{"formula": "Sr2Pt5Cd5", "sg": "Amm2", "case": "Ba substituting for Sr, 16.7% Ba", "xc": "DFT (PBE)", "density of states N(E) averaged over approximately EF ± 0.4 eV [states/eV per atom]": 0.407}
{"formula": "orthorhombic CuIrAl", "sg": "Pmmm, orthorhombic", "case": "Ni_Cu center, 1 out of 8", "xc": "DFT (PBEsol)", "density of states N(E) averaged over approximately EF ± 0.4 eV [states/eV per atom]": 0.464}
{"formula": "monoclinic Sc5Ta5Ge6", "sg": "Pm, monoclinic", "case": "Va_Ta× center (site 1 of 4), 32-atom supercell", "xc": "DFT (PBE)", "density of states N(E) averaged over approximately EF ± 0.4 eV [states/eV per atom]": 0.642}
{"formula": "hexagonal LuYIr6C4", "sg": "P6/mmm, hexagonal", "xc": "RPBE", "density of states N(E) averaged over approximately EF ± 0.4 eV [states/eV per atom]": 0.469}
{"formula": "Li2Mg3As2Se", "sg": "P4/mmm", "case": "Sb substituting for Mg (9-fold site), 16.7% Sb", "xc": "DFT (PBEsol)", "remark": "doubtful", "density of states N(E) averaged over approximately EF ± 0.4 eV [states/eV per atom]": 0.140}
{"formula": "monoclinic Si3Ge2C", "sg": "Pm, monoclinic", "xc": "DFT (r2SCAN)", "density of states N(E) averaged over approximately EF ± 0.4 eV [states/eV per atom]": 0.101}
{"formula": "hexagonal Cu3Sn", "sg": "P63/mmc, hexagonal", "case": "In_Sn center, 1 out of 6", "xc": "DFT (LDA)", "density of states N(E) averaged over approximately EF ± 0.4 eV [states/eV per atom]": 0.266}
{"formula": "omega-titanium", "case": "vanadium on a lattice site (11-fold site), 1 out of 36", "xc": "DFT (LDA)", "density of states N(E) averaged over approximately EF ± 0.4 eV [states/eV per atom]": 1.113}
{"formula": "cubic cobalt aluminide", "sg": "P213, cubic", "case": "Al_Co× center, 32-atom supercell", "xc": "DFT (PBE)", "remark": "doubtful: the average over energy may be far from the value at the Fermi level itself, and can even change the other way", "density of states N(E) averaged over approximately EF ± 0.4 eV [states/eV per atom]": 0.814}
{"formula": "monoclinic IrPtNi2Si4", "sg": "Pm, monoclinic", "case": "Ge_Si center (next to 2 Ir, 3 Ni and 1 Pt), x_Ge = 25%", "xc": "DFT (PBE)", "density of states N(E) averaged over approximately EF ± 0.4 eV [states/eV per atom]": 0.318}
{"formula": "trigonal HfNb2CN2", "sg": "P-3m1, trigonal", "case": "Nb_Hf× center, 24-atom supercell", "xc": "DFT (PBEsol)", "density of states N(E) averaged over approximately EF ± 0.4 eV [states/eV per atom]": 0.374}
{"formula": "rhombohedral Fe2CoPt3Ni2", "sg": "R3m, rhombohedral", "xc": "revPBE", "density of states N(E) averaged over approximately EF ± 0.4 eV [states/eV per atom]": 1.055, "electron spin polarization in an energy window around EF [%]": -56.42, "largest on-site spin moment [Bohr magnetons]": 2.933}
{"formula": "monoclinic ordered Na0.5Li0.5Pd3", "sg": "C2/m, monoclinic", "case": "+2% (001) epitaxial strain, {101} in tetragonal indexing", "xc": "rSCAN", "density of states N(E) averaged over approximately EF ± 0.4 eV [states/eV per atom]": 0.950}
{"formula": "Pd3Cu", "sg": "I4/mmm", "xc": "AM05", "remark": "doubtful", "density of states N(E) averaged over approximately EF ± 0.4 eV [states/eV per atom]": 1.037}
{"formula": "hexagonal Au2AgSn", "sg": "P-6m2, hexagonal", "xc": "DFT (LDA)", "density of states N(E) averaged over approximately EF ± 0.4 eV [states/eV per atom]": 0.460}
{"formula": "tetragonal Mn2AgAl", "sg": "P4/mmm, tetragonal", "case": "Cu_Mn center, x_Cu = 12.5%", "xc": "DFT (LDA)", "remark": "not the ground state", "density of states N(E) averaged over approximately EF ± 0.4 eV [states/eV per atom]": 0.790, "electron spin polarization in an energy window around EF [%]": -25.10, "cell spin magnetic moment [Bohr magnetons]": 18.36, "largest on-site spin moment [Bohr magnetons]": 2.735}